Computed values

Li1 Se2 Yb1 (space group R$\bar{3}$m) | HSEsol (remark: 4f levels left out) | calculated band gap 2.3 eV
Se8 Ta1 W3 (space group P$\bar{6}$m2) | rev-vdW-DF2 | volume 21 Å³ per atom
Na2LiSbS4 (space group I-4), on the lattice of Na2LiSbSe4 | PBEsol | calculated band gap 2.0 eV
Pb5 S2 Se1 Te2 (space group I4mm) | HSEsol (remark: doubtful: the cells may differ in a second way, such as a distortion that only some of them made, so their differences needn't come from the stated change) | calculated smallest direct gap 0.942 eV
C$_{18}$H$_{12}$N$_{2}$O$_{2}$ (space group C2), P = 2 GPa | r2SCAN+D3(BJ) | lowest optical phonon at the zone centre (negative if imaginary) 67.43 cm⁻¹
calcium selenite (space group P2$_{1}$/c), -0.75% equibiaxial strain in (010) | r2SCAN | volume 14 Å³ per atom
Mn1 O3 Sr2 (space group C2/c), +1% equibiaxial strain in (001) | r2SCAN (remark: not the ground state) | volume 16 Å³ per atom
B1 Ga3 N3 P1 (space group Cm), P = 3 GPa | r2SCAN | density of states within about 0.2 eV of the Fermi level 0.018 states/eV per atom
H5 K2 Sc1 (space group P4/mmm) | r2SCAN (remark: doubtful) | electron effective mass 1.11 electron masses
Ir1 Ti1 (space group Pm$\bar{3}$m), P = 4 GPa | HSE06 | density of states within about 0.2 eV of the Fermi level 0.775 states/eV per atom
Co1 Ta1 (space group Pmma) | r2SCAN+rVV10 | density of states within about 0.4 eV of the Fermi level 0.943 states/eV per atom
As1 Ga2 In2 P3 (space group Cc) | PBEsol | calculated band gap 0.5 eV
AuCu5P (space group P4/mmm) | r2SCAN | volume 13 Å³ per atom
As3 Ga2 P2 Sb3 (space group Cm) | SevenNet-0 (machine-learned potential) (remark: doubtful: it relaxed to a cell whose proportions differ from the given one's by over 8%; without LO-TO splitting) | highest zone-center phonon 321 cm⁻¹
Cd3 Hg1 S4 (space group R3m), +1% equibiaxial strain in (11$\bar{2}$0) | PBEsol | median energy of the optical transitions 4.406 eV | energy relative to the unstrained cell 1.185 meV/atom | mean in-plane stress, positive in tension 0.888 GPa
La2PdNiSn2 (space group P-6m2) | PET-OMat-S (machine-learned potential) (remark: doubtful: it relaxed to a cell whose proportions differ from the given one's by over 8%) | bulk modulus 62 GPa